beta-ZrF₄ (-111), ligand transfer F* + Ga(CH3)3 → CH3* + GaF(CH3)2, which hands CH3 to a top Zr atom (originally bonded to 6 F), 1.80 nm² supercell by transition-state theory on rev-vdW-DF2//r2SCAN+rVV10 (remark: r2SCAN+rVV10 missed its lab check on barriers; a higher saddle may lie on the way; a lower path may exist; the products lie above the transition state) → log10 of the rate per empty site in s⁻¹ for gas-phase reactant at 1 Torr crossing the barrier at 150 °C -2.5, log10 of the rate per empty site in s⁻¹ for gas-phase reactant at 1 Torr crossing the barrier at 250 °C -2.2, log10 of the rate per empty site in s⁻¹ for gas-phase reactant at 1 Torr crossing the barrier at 350 °C -2.0, log10 of the unimolecular rate constant in s⁻¹ at 150 °C, adsorbed state to transition state 4.6, log10 of the unimolecular rate constant in s⁻¹ at 250 °C, adsorbed state to transition state 5.8, log10 of the unimolecular rate constant in s⁻¹ at 350 °C, adsorbed state to transition state 6.6
theta-TaN, C–vacancy pair moving on the N sublattice, path: the lowest for long-range travel within one plane by PBEsol (remark: a rival form or path lies close; a doubtful electronic state; not checked against measurements) → migration volume (positive if pressure raises the barrier) 2.0 Å3, slope of migration energy vs. tensile biaxial strain in the (001) plane -183 meV/%, smallest signed change in migration barrier per unit tensile strain over all orientations, uniaxial stress along [100] -131 meV/%, max. dE_m/dε over orientations (uniaxial stress ∥ [100], tensile ε > 0) 5 meV/%
Si–O bond cleavage in SiH(GeH₃)₂-OH (a cluster model of SiGe) by HF₂⁻ in aqueous solution, extra explicit waters: 3, etchant: 1 M, mechanism: associative by ωB97M-V/C-PCM//B3LYP-D4 (remark: this method missed its lab check) → maximum Gibbs energy rise from the reactants or any minimum to a later transition state at 25 °C 50.2 kJ mol⁻¹, log10 of the Eyring rate constant per bond (s⁻¹) at 25 °C and 1 M etchant 4.0
galena (PbS) in Fm-3m, interstitial As by HSE06 (remark: a lower state may be missing; a further charge may be stable; this method missed its lab check) → lowest stable defect charge state -1 e
a-SiOCN containing 11 at.% H (Si₄₀O₄₀N₁₈C₁₀H₁₄ cell), reaction Si-O + H2S → Si-SH + H-O of one molecule with one Si-O bond, one representative Si–O–Si bridge (angle 120°, bond to be broken 1.62 Å), attacked Si linked to 3 O and 1 N, leaving O to 2 Si, molecule alongside but not yet reacted by r2SCAN+rVV10 (remark: the glass is a bond-switching model) → separation between the Si under attack and the departing O 1.62 Å, Si–S_mol distance at the attacked Si 4.47 Å, separation between the incoming molecule's S and the transferred H 1.35 Å, O(leaving)–H(transferred) distance 3.92 Å
amorphous SiO₂ with 4.1 × 10¹⁴ F atoms/cm², etch step (*O)3SiF + ClF3(g) → (*O)2SiF2 + *OClF2 (ClF3 breaking the Si-O back bond), 1.45 nm² slab cell, reaction at the Si with starting bonds of 1.56 Å to F and 1.61, 1.62 and 1.64 Å to O, of which the 1.64 Å one is cleaved by HSE06-D3(BJ)//r2SCAN+rVV10 with a ωB97M-V cluster correction (remark: r2SCAN+rVV10 missed its lab check on barriers; a lower path may exist; one patch of a glass that a learned potential made; one site of one small amorphous model; the surface is metastable, as it has a lower form) → activation energy Ea with respect to the adsorbed reactant state 1.05 eV, barrier height relative to the separated reactants 0.66 eV, Ea (reverse) 1.82 eV, effective activation energy Ea,eff (greatest rise from any state to any later state) 1.05 eV
amorphous In-Ga-Zn-O (In:Ga:Zn = 3:1:1), metal with the most spin at an O vacancy holding one H (charge 0; with one electron trapped on metals) by r2SCAN (remark: not checked against measurements; a learned potential made the glass; this method's Ga and In couplings were 30 to 70% too small in two measured radicals; the isotropic part lacks core polarization; such forms are almost never the stable ones; most sites may ionize in a larger cell; some sites aren't minima in HSE06; some sites have a separate and much higher structure than the next lower charge's) → A_iso(⁶⁹Ga), averaged over 4 sites where that is Ga 2679 MHz, minimum ⁶⁹Ga A_iso over 4 sites where that is Ga 1154 MHz, highest isotropic ⁶⁹Ga hyperfine coupling constant among 4 sites where that is Ga 3606 MHz, site-to-site 1σ variation in the isotropic hyperfine coupling of ⁶⁹Ga over the 4 sites where that is Ga 1132 MHz
β-Si₃N₄ in P6₃/m, hexagonal, complex formed by a Si-on-N antisite and a Si-on-N antisite, charge -1, spin 1/2, on the N site with 3 Si at a mean 1.73 Å and the N site with 3 Si at a mean 1.73 Å, about C1 symmetry, nucleus: N with 3 Si at 1.69 to 1.77 Å, 1.77 Å from the atom with the most spin by DD-PBE0 on HSE06 geometries (remark: this charge is never the stable one) → ¹⁴N isotropic hyperfine coupling constant 38.8 MHz, ¹⁴N anisotropic hyperfine constant b (A∥ = a + 2b) 5.44 MHz, CQ(¹⁴N) -1.31 MHz, Voronoi spin population of the atom 0.124 electrons
COOH adsorbate on Ru(0001) predosed with 1.3 dmbd per square nanometre, 1.59 nm² cell, dmbd: 2,3-dimethylbutadiene by RPBE//rev-vdW-DF2 (remark: the same calculation in rev-vdW-DF2 missed its lab check on clean surfaces) → formation energy referenced to gas-phase H₂O, CH₄ and H₂ 1.85 eV
surface reaction SiH₄_ads + Cl_ads → SiH₃_ads + HCl_ads on Si-terminated Mo₅Si₃(110) by harmonic transition-state theory on rev-vdW-DF2 (remark: this method missed its lab check on barriers; only an estimate, as no saddle converged) → 200 °C forward rate constant per site at unit coverages, log10(k/s⁻¹) -7.3, 300 °C forward rate constant per site at unit coverages, log10(k/s⁻¹) -3.7, 400 °C forward rate constant per site at unit coverages, log10(k/s⁻¹) -1.2, log10 of the backward rate constant in site⁻¹ s⁻¹ at 300 °C and unit coverages 4.9
gaseous Fe(iPr-amd)2⁺, cation of: bis(N,N'-diisopropylacetamidinato)iron by ωB97M-V//ωB97X-D3(BJ) → ground-state 2S + 1 value 6
monoclinic HfO₂ in P2₁/c, monoclinic, complex formed by Al substituting for Hf and the O vacancy, oxygen site having 4 hafnium neighbours, mean distance 2.20 Å, excess of spin-up over spin-down worth 1 μB at charge 0 and 0 μB at charge -1, charge 0 relaxed to a metastable form by HSE06 (remark: such energies were too low in their lab check) → vertical PL energy, conduction band electron captured by the defect at q = 0 0.58 eV, E_opt (vertical), electron photoionization to the conduction band from charge -1 2.59 eV
NiCl2 adsorbed on Si-terminated NiSi2(111) precovered with 6.1 I per nm², 1.15 nm² cell by rev-vdW-DF2 (remark: a bond is so stretched that an adsorbate may be little more than its pieces) → minimum adsorbate–surface Ni–Si distance 2.25 Å, nearest-neighbor distance from adsorbate Ni to surface Ni 2.36 Å, minimum adsorbate–surface Cl–Si distance 2.11 Å, Ni–Cl bond distance in the adsorbate 2.32 Å
encounter complex of Ru(C₆H₆) and HBr en route to the oxidative-addition product RuH(C₆H₆)Br in the gas phase, spin multiplicity 3 by ωB97X-D3(BJ) → overall charge on the first reactant's atoms by Hirshfeld (stockholder) partitioning -0.14 e, excess of spin-up over spin-down electrons on the first reactant's atoms 1.91
zinc-blende SiGe in F-43m, cubic, Co substituting for Si, an ordered alloy, charge -1, spin 1, about Cs symmetry, nucleus: Si with 4 Ge at 2.39 to 2.41 Å, 3.92 Å from the atom with the most spin, mean of 2 alike by r2SCAN on HSE06 geometries (remark: the isotropic part lacks core polarization) → isotropic ²⁹Si hyperfine parameter A_iso -8.67 MHz, axial component b of the ²⁹Si hyperfine tensor (A∥ = a + 2b) -0.98 MHz
TiN(111) where the next N layer is entirely NH, reaction N-TiCl3* + NH → N-TiCl2(NH)* + Cl (ligand's substitution by a radical; following N-H* + TiCl4 → N-TiCl3* + HCl; the grafted Ti is bonded to one N and two NH of the surface), 0.93 nm² supercell by rev-vdW-DF2//r2SCAN+rVV10 (remark: not checked against measurements) → reaction energy with both reactants and products at infinite separation -0.39 eV